Computed values

At the a collision-limit estimate on r²SCAN-D4//PBE0-D3(BJ) level, the gas-phase reaction YEtCl2 → YCl2 + Et (remark: not checked against measurements) shows a maximum possible log10 k∞ at 200 °C, k∞ in s⁻¹ of -9.3, a maximum possible log10 k∞ at 300 °C, k∞ in s⁻¹ of -4.3 and a maximum possible log10 k∞ at 400 °C, k∞ in s⁻¹ of -0.8. According to ωB97X-D3(BJ), the gas-phase TS for protolytic formation of Ir(CH₃O)F₅ from IrF₆ and CH₃OH with release of HF (quartet path) has an abs(ν_imag) of 158 cm^-1, a Hirshfeld group charge Q of the atoms originating from the first reactant of -0.37 e and a summed atomic spin populations Σρ_spin of the reactant 1 fragment of 1.98. According to r²SCAN+rVV10, a surface O atom (bonded to H and Si, and to Hf of the adsorbate; donating an H bond to O; 0.8 Å below the adsorbate-free surface's top heavy atom) beside the adsorbed product of the step O-H* + HfCl4 → O-HfCl3* + HCl on OH-terminated amorphous SiO₂ (4.1 OH nm⁻²) (at a coverage of 0.69/nm²) (remark: one small patch, and a learned potential made the glass; the surface is metastable, as it has a lower form; the product may have lower forms) has a d(O–H) of 0.98 angstrom, a d(O–Si) of 1.67 angstrom, a r(O_surf–Hf_ads) of 2.21 angstrom and a H···O hydrogen-bond length (as donor) of 1.99 angstrom. At the LDA level, wurtzite Al0.75Sc0.25N with Zr on 6.25% of the cation sites and compensating vacancies on 2.08% of the cation sites ((0001) film at +3% biaxial strain, one quasi-random Al32Sc12Zr3N48 cell, single domain) (remark: not checked against measurements) shows an elastic tensor component C11 of 283 GPa, an elastic tensor component C12 of 148 GPa, an elastic tensor component C13 of 138 GPa, an elastic tensor component C33 of 122 GPa and an elastic tensor component C44 of 128 GPa. According to r²SCAN+rVV10, the reaction Hf(MeCp)2Me(OMe) → C14H19HfO* + H* (by C-H scission; Hf(MeCp)2Me(OMe) = methoxo(methyl)bis(methylcyclopentadienyl)hafnium) at a full inhibitor layer of trimethoxy(propyl)silane (bound by Si(nPr)(OMe)3 → SiC6H15O3* + ½ H2; 1.9 per nm²) on clean Ru(0001) (1.57 nm² supercell) has a Bader net atomic charge of the reacting C at the saddle point of -0.08 e and a Bader net atomic charge of the reacting H at the saddle point of -0.16 e. At the PBE0-D3(BJ) level, the gas-phase reaction Mo(PhEt)2 → Mo(PhEt) + PhEt (PhEt: ethylbenzene) (remark: not checked against measurements) shows a molar reaction enthalpy at 298 K of 351.2 kJ mol⁻¹ and a ΔS_reaction (T = 298 K, P = 1 bar) of 213 J/(mol K). At the r²SCAN+rVV10 level, a single W adatom on the Cu(100) surface alloy with 25 at.% Al in the outermost layer (remark: not checked against measurements; the adatom is metastable, as it's lower once it enters or rearranges the surface; probably depends on the cell's size; functionals disagree on its spin; the added element's arrangement is assumed) shows an exchange diffusion barrier with a surface atom of 0.321 eV. According to HSE06, one N atom replacing one O atom in amorphous In-Ga-Zn oxide (In:Ga:Zn atomic ratio 1:4:1) (on a fourfold-coordinated O site with Ga (1.85, 1.90, 2.13 Å) and Zn (2.20 Å) neighbors in the pristine host) (remark: a learned potential made the glass; not checked against measurements, and a related check on crystals missed; a single hole may be bound too weakly; one site in one model; includes a lasting rearrangement of the glass) has a (+/0) thermodynamic transition level below the conduction band edge of 0.59 eV and a (+/0) thermodynamic transition level above the valence band edge of 2.28 eV.